DFT results

MoRu in P4/mmm, on the lattice of MoCu by LDA → lowest zone-center optical phonon frequency (negative if imaginary) 173.3 cm^-1